First-principles data

Mg2Cd2Zn2SO5 (Cm) was studied in PBE, where its mean separation ⟨d⟩ between oxygen and its 4 closest neighbors equals 2.114 Å and its mean separation ⟨d⟩ between sulfur and its 4 closest neighbors equals 2.334 Å.